Simulation summary

Rb2HgFeBr6 [C2/m] | r2SCAN+U+rVV10 | magnetic moment: 0.00 μB per atom